First-principles data

compound, space group, system, theory, remark, axial stress under uniaxial loading (tensile positive) [GPa]
CuGaSe2, No. 123, [001] axis strained uniaxially by +3%, GGA-PBEsol, doubtful, 3.745